{"formula": "Tl3Cd2SnF9", "sg": "P-3m1", "xc": "r2SCAN", "⟨q_Bader⟩(Tl) [e]": 0.87, "⟨q_Bader⟩(Cd) [e]": 1.48, "⟨q_Bader⟩(Sn) [e]": 1.70, "⟨q_Bader⟩(F) [e]": -0.81}
{"formula": "C24H38Br2NiO2P2", "sg": "P-1", "xc": "r²SCAN+rVV10", "⟨q_Bader⟩(Ni) [e]": 0.44, "⟨q_Bader⟩(H) [e]": 0.03, "⟨q_Bader⟩(C) [e]": -0.06, "⟨q_Bader⟩(P) [e]": 1.87, "⟨q_Bader⟩(O) [e]": -1.38, "⟨q_Bader⟩(Br) [e]": -0.50}
{"formula": "iron cobalt germanide (Fe4CoGe2)", "sg": "R-3m", "xc": "r2SCAN", "⟨q_Bader⟩(Fe) [e]": 0.14, "⟨q_Bader⟩(Co) [e]": -0.11, "⟨q_Bader⟩(Ge) [e]": -0.24}
{"formula": "CoCu2Mn3O24P6", "sg": "P1", "xc": "r²SCAN+U", "⟨q_Bader⟩(Cu) [e]": 1.39, "⟨q_Bader⟩(Co) [e]": 1.90, "⟨q_Bader⟩(Mn) [e]": 2.09, "⟨q_Bader⟩(P) [e]": 3.90, "⟨q_Bader⟩(O) [e]": -1.43}
{"formula": "La3Ni9Si2", "sg": "Immm", "xc": "r2SCAN", "⟨q_Bader⟩(La) [e]": 1.42, "⟨q_Bader⟩(Ni) [e]": -0.47, "⟨q_Bader⟩(Si) [e]": 0.00}
{"formula": "Zr-Ir compound ZrIr2", "sg": "I4_1/amd", "xc": "r2SCAN", "⟨q_Bader⟩(Zr) [e]": 1.76, "⟨q_Bader⟩(Ir) [e]": -0.88}
{"formula": "Y-Pt-Cu-Ga compound YPt4CuGa2", "sg": "R-3m", "xc": "r2SCAN", "⟨q_Bader⟩(Y) [e]": 1.87, "⟨q_Bader⟩(Pt) [e]": -0.95, "⟨q_Bader⟩(Cu) [e]": 0.38, "⟨q_Bader⟩(Ga) [e]": 0.77}
{"formula": "BaYBS4", "sg": "P21/m", "xc": "r2SCAN", "⟨q_Bader⟩(Ba) [e]": 1.53, "⟨q_Bader⟩(Y) [e]": 2.05, "⟨q_Bader⟩(B) [e]": 1.60, "⟨q_Bader⟩(S) [e]": -1.29}